Calculated properties

* Si(111), with one H on each top Si atom, then modified (added HCl: 0.9 per nm²), recoil ejection of H from the surface, kick along the outward normal to the H atom, which has 1 H-Si bond to the surface and is outermost, 1.15 nm² cell at 0 K, one trajectory after a recoil of 3.593 eV: r²SCAN molecular dynamics increase in potential energy at t = 2.18 fs 1.14 eV, increase in potential energy at t = 5.1 fs 2.52 eV, increase in potential energy at t = 9.62 fs 3.11 eV, increase in potential energy at t = 15.06 fs 3.32 eV
* initially clean W(110) with 4.7 H atoms added per nm², recoil ejection of W from the surface, kick along the outward normal to the W atom, which has 10 W-W and 2 W-H bonds to the surface and lies 1.11 Å below the highest atom, 0.85 nm² cell at 0 K, one trajectory after a recoil of 11.54 eV: r²SCAN molecular dynamics increase in potential energy at t = 16.19 fs 1.30 eV, increase in potential energy at t = 31.59 fs 2.86 eV, increase in potential energy at t = 49.19 fs 4.51 eV, increase in potential energy at t = 68.99 fs 6.27 eV, increase in potential energy at t = 93.19 fs 7.89 eV, increase in potential energy at t = 123.84 fs 9.10 eV
* uncovered amorphous Al2O3 surface, one impact of a neutral 50 eV Ar atom, incident along the normal, aimed at a point 0.1 Å from the highest Al atom, on a line that passes 0.10 Å from Al 0.5 Å below the top and 1.69 Å from O at the top, slab at 0 K, depths below the host's highest atom, negative above it: r²SCAN molecular dynamics (remark: one trajectory, not a mean; a learned potential made the glass) increase in potential energy at t = 259 fs 15.75 eV
* initially clean Cu(111) with 1.5 S atoms added per nm², recoil ejection of CuS from the surface, kick along the outward normal to the group CuS as a whole with ligands that it shared with its neighbours, which has 9 Cu-Cu and 2 S-Cu bonds to the surface and whose Cu lies 1.60 Å below the highest atom, 0.66 nm² cell at 0 K, one trajectory after a recoil of 9.019 eV: r²SCAN molecular dynamics increase in potential energy at t = 13.61 fs 0.98 eV, increase in potential energy at t = 26.54 fs 2.11 eV, increase in potential energy at t = 39.99 fs 3.18 eV, increase in potential energy at t = 57.45 fs 4.35 eV, increase in potential energy at t = 74.33 fs 5.18 eV, increase in potential energy at t = 95.02 fs 5.87 eV
* clean Si0.5Ge0.5(100) with the p(2×2) buckled-dimer reconstruction, one impact of a neutral 15 eV Ar atom, incident along the normal, aimed at a point 0.1 Å from the middle of the widest gap between the top atoms, on a line that passes 0.51 Å from Ge 2.9 Å below the top and 1.52 Å from Ge 4.3 Å below the top, slab at 0 K, depths below the host's highest atom, negative above it: r²SCAN molecular dynamics (remark: one trajectory, not a mean) increase in potential energy at t = 1.3 fs -0.03 eV, increase in potential energy at t = 8.9 fs 0.01 eV, increase in potential energy at t = 16.6 fs 0.30 eV, increase in potential energy at t = 24.4 fs 1.34 eV, increase in potential energy at t = 32.7 fs 4.28 eV, increase in potential energy at t = 45.8 fs 9.99 eV
* amorphous HfO2 loaded with 2.5 nm⁻² HCl, starting from the bare surface, recoil ejection of Hf from the surface, kick along the outward normal to the Hf atom, which has 5 Hf-O and 2 Hf-Cl bonds to the surface and lies 1.56 Å below the highest atom, 1.19 nm² cell at 0 K, one trajectory after a recoil of 19.06 eV: r²SCAN molecular dynamics (remark: may be off, as the trajectory didn't conserve energy well; a learned potential made the glass) increase in potential energy at t = 131.8 fs 12.18 eV, increase in potential energy at t = 185.8 fs 12.57 eV, increase in potential energy at t = 230.8 fs 13.69 eV, increase in potential energy at t = 263.33 fs 14.23 eV, increase in potential energy at t = 305.67 fs 13.15 eV
* a-SiO2 with F (reconstructed), recoil ejection of SiF from the surface, kick along the outward normal to the group SiF as a whole, which has 3 Si-O bonds to the surface and whose Si lies 1.22 Å below the highest atom, 1.45 nm² cell at 0 K, one trajectory after a recoil of 23.14 eV: r²SCAN molecular dynamics (remark: a learned potential made the glass) increase in potential energy at t = 72.21 fs 16.56 eV, increase in potential energy at t = 102.9 fs 18.29 eV, increase in potential energy at t = 136.59 fs 16.74 eV
* GaAs(110) with one OH on each top Ga and one H on each top As, recoil ejection of OH from the surface, kick along the outward normal to the group OH as a whole, which has 1 O-Ga bond to the surface and whose O lies 0.49 Å below the highest atom, 1.35 nm² cell at 0 K, one trajectory after a recoil of 4.743 eV: r²SCAN molecular dynamics increase in potential energy at t = 7.62 fs 1.03 eV, increase in potential energy at t = 16.37 fs 2.23 eV, increase in potential energy at t = 26.87 fs 3.13 eV, increase in potential energy at t = 41.87 fs 3.61 eV, increase in potential energy at t = 59.87 fs 3.93 eV, increase in potential energy at t = 80.87 fs 4.14 eV
* initially clean TiN(100) in which N is replaced by 3 Cl, 2.8 per square nanometre, recoil ejection of N from the surface, kick along the outward normal to the N atom, which has 4 N-Ti bonds to the surface and lies 2.65 Å below the highest atom, 0.71 nm² cell at 0 K, one trajectory after a recoil of 11.79 eV: r²SCAN molecular dynamics increase in potential energy at t = 4.3 fs 1.18 eV, increase in potential energy at t = 9.02 fs 3.95 eV, increase in potential energy at t = 13.7 fs 6.30 eV, increase in potential energy at t = 20.72 fs 8.22 eV, increase in potential energy at t = 29.36 fs 8.67 eV, increase in potential energy at t = 44.13 fs 9.28 eV